r2SCAN gives LaC8 (No. 191) a volume of 11.3 Å3/atom.